Computed values

Calculations on K2Se2O5 (space group P1) with r2SCAN yield a mean K Bader volume of 21.0 Å³, a mean Se Bader volume of 17.5 Å³ and a mean O Bader volume of 18.9 Å³.

Calculations on Hf3Sb (space group I-4) with r2SCAN yield a formation energy per atom of -0.44 eV/atom.